| Compound | Space group | Method | Remark | Formation energy [eV/atom] |
|---|---|---|---|---|
| SmMn2Ge2 | I4/mmm | SevenNet-0 (machine-learned potential) | - | -0.51 |
| PtPdV2Ge2 | Pmc21, no. 26 | DFT (r2SCAN) | not the ground state; doubtful: it includes the strain energy of another functional's geometry | -0.41 |